r2SCAN+rVV10 predicts that Rb<sub>3</sub>NbTe<sub>4</sub> [P-42<sub>1</sub>c] has a heat of formation of -0.96 eV atom⁻¹.

HSE06, on the structure from r2SCAN, of the electrons alone, at long wavelengths predicts that Cs<sub>6</sub>W<sub>2</sub>MoO<sub>12</sub> [Fddd] has a HSE06 refractive index of 1.575 and a birefringence Δn calculated with HSE06 of 0.033.